DFT results

Crystal, System, Functional, Remark, "Log10 of the rate constant in cm³ molecule⁻¹ s⁻¹ (100 °C, high-pressure limit)", "Log10 of the rate constant in cm³ molecule⁻¹ s⁻¹ (200 °C, high-pressure limit)", "Log10 of the rate constant in cm³ molecule⁻¹ s⁻¹ (300 °C, high-pressure limit)", "Log10 of the rate constant in cm³ molecule⁻¹ s⁻¹ (400 °C, high-pressure limit)"
vapor-phase conversion of SiCl(CH3)3 and CH3 into Si(CH3)3 and CH3Cl by an abstraction mechanism, -, transition-state theory with Eckart tunneling on PBE0-D3(BJ)//ωB97X-D3(BJ), -, -32.6, -28.4, -25.6, -23.7
"gas-phase abstraction by CH3 from Cu(N,N'-dimethylacetamidinate), giving Cu(CH3NC(CH2)NCH3) + CH4", "Me-amd: N,N'-dimethylacetamidinate", transition-state theory with Eckart tunneling on ωB97M-V//ωB97X-D3(BJ), not checked against measurements, -18.5, -17.5, -16.8, -16.2